Q: What does r2SCAN meta-GGA give for hexagonal Sc₂NS in P6₃/mmc?
A: The EFG asymmetry parameter η at the S site is 0.00, the magnitude of the S quadrupole coupling constant is 5.23 MHz and the frequency of the uppermost S NQR line is 2.62 MHz.

Q: What does r2SCAN meta-GGA give for trigonal YMgAlGe₂ in P3m1?
A: The EFG asymmetry parameter η at the Al site is 0.00, the magnitude of the Al quadrupole coupling constant is 1.88 MHz and the frequency of the uppermost Al NQR line is 0.565 MHz.

Task: estimate the r2SCAN+rVV10 result for cubic Cu₃ZrTe₄ in P-43m.
Answer: EFG asymmetry parameter η at the Te site 0.00

Task: estimate the r2SCAN meta-GGA result for cubic V₃AlH₃ in Pm-3n.
Answer: EFG asymmetry parameter η at the H site 0.00, magnitude of the H quadrupole coupling constant 0.039 MHz and frequency of the uppermost H NQR line 0.030 MHz

Q: What does r2SCAN+rVV10 give for tetragonal Cu₂ZnNiTe₄ in I-42m?
A: The EFG asymmetry parameter η at the Te site is 0.16.

Q: What does r2SCAN+U give for cubic Ba₄MnSn₃O₁₂ in Im-3m?
A: The EFG asymmetry parameter η at the Sn site is 0.00.

Q: What does r2SCAN meta-GGA give for LiCa4B3N6 in Im-3m?
A: The EFG asymmetry parameter η at the B site is 0.00, the magnitude of the B quadrupole coupling constant is 3.52 MHz, the frequency of the uppermost B NQR line is 1.76 MHz, the Vzz at the N nucleus is -1.36 ×10²¹ V/m², the EFG asymmetry parameter η at the N site is 0.00 and the magnitude of the N quadrupole coupling constant is 0.672 MHz.

Task: estimate the r2SCAN+U result for cubic NiTiF₆ in Fm-3m.
Answer: EFG asymmetry parameter η at the F site 0.00

Task: estimate the r2SCAN meta-GGA result for trigonal NaLiIrCl₆ in P-31c.
Answer: EFG asymmetry parameter η at the Cl site 0.21, magnitude of the Cl quadrupole coupling constant 41.1 MHz and frequency of the uppermost Cl NQR line 20.7 MHz

Task: estimate the r2SCAN meta-GGA result for La12MgNi6 in Im-3.
Answer: EFG asymmetry parameter η at the Ni site 0.49, magnitude of the Ni quadrupole coupling constant 26.3 MHz and frequency of the uppermost Ni NQR line 13.7 MHz

Q: What does r2SCAN+rVV10 give for cubic Bi₂MgSe₄ in Fd-3m?
A: The EFG asymmetry parameter η at the Se site is 0.00.

Task: estimate the r2SCAN meta-GGA result for cubic AgHf₂S₄ in Fd-3m.
Answer: EFG asymmetry parameter η at the S site 0.00, magnitude of the S quadrupole coupling constant 2.85 MHz and frequency of the uppermost S NQR line 1.42 MHz